Simulation summary

We ran DFT (r2SCAN) on alpha-Hf₂O(PO₄)₂ (at 300 K) and found that its median speed (heat carriers along the best direction) is 2.8 km/s and its median lifetime (heat carriers along the best direction) is 7.5 ps.
When mobile holes (h⁺) in BiSiSe₃ (space group No. 148) is calculated with HSE06 + spin-orbit coupling, the Seebeck coefficient at 900 K (doping 1e+18 per cm³) is 387 μV/K, the Seebeck coefficient at 900 K (doping 1e+19 per cm³) is 374 μV/K, the Seebeck coefficient at 900 K (doping 1e+20 per cm³) is 196 μV/K and the Seebeck coefficient at 900 K (doping 1e+21 per cm³) is 76 μV/K.
We ran DFT (r2SCAN) on EuIrSi3 (space group I4mm) and found that its mean phonon frequency (Eu) is 104 cm-1, its mean phonon frequency (Ir) is 141 cm-1 and its mean phonon frequency (Si) is 275 cm-1.
When SnP2S6 (space group R3) is calculated with r2SCAN+rVV10, the vibrational free energy (50 K) is 50 meV/atom, the vibrational free energy (100 K) is 47 meV/atom, the vibrational free energy (200 K) is 33 meV/atom, the vibrational free energy (298 K) is 10 meV/atom, the vibrational free energy (600 K) is -100 meV/atom and the vibrational free energy (1000 K) is -303 meV/atom.